| Formula | Space group | System | Theory | Remark | Ionization potential (IP) [eV] |
|---|---|---|---|---|---|
| AlGa2N3 | Fmm2 | sheet, 2-layer slab | rVV10 | - | 5.52 |
| Ga2PSb(11-20) surface | R3m | 4.1 Å thick | PBE+D4 | - | 5.19 |
| W2SSe3 | P2/m | sheet, 2-layer slab | DFT-LDA | - | 5.50 |
| Al5P2As3(11-20) surface | R3m | 8.0 Å thick | r2SCAN+rVV10 | - | 5.78 |
| In4AlP5 | I-4 | (100) surface, 9.3 Å film | DFT (PBE) | - | 4.39 |
| SnGe2S3Se3 | P31m | sheet, 1 layer | DFT-LDA | doubtful | 5.95 |
| CdGeN2(11-20) surface | P3m1 | 9.9 Å thick | DFT (PBEsol) | - | 4.99 |
| In4Se3S | C2/m | sheet, 1 ML | revPBE+D3 | doubtful | 5.81 |